Simulation summary

1. SrTcO3, (110) film, about 10 Å thick (on the ordered crystal's own axes), with S for the outermost O: r2SCAN meta-GGA electron affinity χ 4.02 eV
2. Pt3S2Te2Se2, two-dimensional structure: AM05 electron affinity χ 4.32 eV
3. LaLuO3 [P63/mmc], (11-20) surface, 7.6 Å film: HSE06 hybrid DFT electron affinity χ 1.33 eV
4. barium lanthanum silver sulfide BaLaAgS3 [#11], (010) surface plane, 8.5 Å thick film: BLYP electron affinity χ 2.19 eV
5. 1T-CaI2, two-dimensional structure, thickness 1 layer: HSE06+D3 electron affinity χ 2.37 eV
6. CsO2Cl(100) [#63], 12.9 Å thick film: r2SCAN meta-GGA electron affinity χ 1.99 eV
7. manganese platinum selenide MnPt2Se6, P incorporated on the Se sublattice (PSe) (next to 1 Mn and 2 Pt) in a sheet, 1/18 substitution: HSE06 hybrid DFT (remark: doubtful) electron affinity χ 5.02 eV
8. Ag2CdSiS2Se2(110) [#42], 14.1 Å thick film: HSE06 hybrid DFT electron affinity χ 4.90 eV
9. YTaN2O(010) [#26], 6.1 Å thick film: r2SCAN meta-GGA electron affinity χ 3.46 eV
10. Rb2N3I [P4/mbm], (100) surface, 12.4 Å film: HISS electron affinity χ 1.07 eV
11. hafnium zirconium tin sulfide Hf2Zr2SnS10 [#12], two-dimensional structure, thickness 1 layer: rVV10 electron affinity χ 5.67 eV
12. copper bismuth oxide CuBiO3 [#14], (001) surface plane, 12.6 Å thick film: PBEsol+U electron affinity χ 4.94 eV
13. TlFeBr4 [Pnna], (001) surface, 15.2 Å film: HISS (remark: not the ground state) electron affinity χ 4.74 eV
14. InAlAsSb(110) [#31], 11.2 Å thick film: DFT (PBEsol) electron affinity χ 3.94 eV
15. ScTeI [#59], two-dimensional structure, thickness 1 layer: r2SCAN+rVV10 electron affinity χ 4.33 eV
16. Ba2SrS3 [Immm], (100) surface, 11.0 Å film: DFT-LDA electron affinity χ 2.43 eV
17. TlHBr2(100) [#140], 14.7 Å thick film: TASK electron affinity χ 1.90 eV
18. Al2PAs(110) [#122], 3.9 Å thick film: r2SCAN meta-GGA electron affinity χ 3.62 eV
19. MgZnS2 [P3m1], (11-20) surface, 7.8 Å film: HSE12 electron affinity χ 2.79 eV
20. Ge5S2Se2Te [R3m], (11-20) surface, 7.8 Å film: HSE12+SOC electron affinity χ 3.72 eV
21. barium strontium cadmium arsenide BaSrCdAs2 [#36], (100) surface plane, 9.0 Å thick film: r2SCAN+D4 electron affinity χ 2.79 eV
22. magnesium copper selenide MgCu2Se2 [#166], (11-20) surface plane, 11.7 Å thick film: r2SCAN meta-GGA electron affinity χ 4.03 eV
23. Y2Ti2O5S2(101) [#139], 3.7 Å thick film: r2SCAN+rVV10 electron affinity χ 4.23 eV
24. yttrium tantalum oxide YTaO4 [#109], (110) surface plane, 9.8 Å thick film: DFT (PBEsol) electron affinity χ 3.41 eV